Calculated properties

[TASK] C substituting for O, with H added, near the a-Al2O3/a-InGaZn4O7 interface, 0.3 Å into the amorphous Al2O3 from interface 1 (remark: one site in one model; includes a wider rearrangement of the stack; the same calculation in HSE06 missed its lab check): thermodynamic transition level ε(+3/+1) relative to the valence band maximum of amorphous InGaZn4O7 = 1.30 eV
[TASK] C_i near the a-HfO2/a-InGaZn4O7 interface, 4.3 Å into the amorphous HfO2 from interface 1, bonded to 3 O at charge +4, bonded to 1 Hf + 2 O at charge +2 (remark: one site in one model; a metastable level in HSE06; includes a wider rearrangement of the stack; not converged with the cell's size; the same calculation in HSE06 missed its lab check): thermodynamic transition level ε(+3/+2) relative to the valence band maximum of amorphous InGaZn4O7 = 1.50 eV